DFT-HSE06 predicts that a Cd vacancy (V_Cd) in ordered Mg0.2Hg0.4Cd0.4Te in I-4m2 (remark: further charges may be stable) has a (+2/−2) thermodynamic transition level above the valence band edge of 0.34 eV and a (+2/−2) thermodynamic transition level below the conduction band edge of 0.71 eV.
DFT-HSE06 gives a complex of a N atom occupying an O lattice site and an In atom occupying a Sn lattice site (N_O–In_Sn) in tetragonal rutile SnO2 (remark: In_Sn–N_O(+4) may not be converged) a (+4/+3) thermodynamic transition level above the valence band edge of 1.18 eV and a (+4/+3) thermodynamic transition level below the conduction band edge of 1.66 eV.
DFT-HSE06 gives an As antisite on the Sc site (As_Sc) in zircon-type ScAsO4 in I4_1/amd (remark: further charges may be stable) a (+2/0) thermodynamic transition level above the valence band edge of 1.37 eV and a (+2/0) thermodynamic transition level below the conduction band edge of 4.63 eV.
DD-RSH-CAM gives interstitial O (O_i) in B-type Y2O3 a (+1/0) thermodynamic transition level above the valence band edge of 0.75 eV, a donor ionization energy (+1/0) of 6.17 eV, a (0/−2) thermodynamic transition level above the valence band edge of 3.44 eV and a (0/−2) thermodynamic transition level below the conduction band edge of 3.48 eV.
r2SCAN with HSE06 band edges predicts that a Cl atom occupying an O lattice site (Cl_O) in Sc3GaO6 in R-3 (site 18f at 0.03 0.21 0.4) has a (+1/−1) thermodynamic transition level above the valence band edge of 5.21 eV and a (+1/−1) thermodynamic transition level below the conduction band edge of 1.05 eV.
DFT-HSE06 predicts that a C atom occupying a P lattice site (C_P) in Ba2CaAl2P4 in C2/m (site 4i at 0.21 0 0.17) has an acceptor ionization energy (0/−1) of 0.04 eV and a (0/−1) thermodynamic transition level below the conduction band edge of 0.97 eV.
r2SCAN with HSE06 band edges predicts that F on O's site in LiTa3O8 in C2/c (site 8f at 0.15 0.05 0.06) (remark: further charges may be stable) has a (+1/0) thermodynamic transition level above the valence band edge of 4.61 eV and a donor ionization energy (+1/0) of 0.33 eV.
r2SCAN with HSE06 band edges predicts that a S atom occupying a P lattice site (S_P) in CaP in P-62m (site 4h at 1/3 2/3 0.2) (remark: further charges may be stable) has an acceptor ionization energy (0/−1) of 0.13 eV and a (0/−1) thermodynamic transition level below the conduction band edge of 0.87 eV.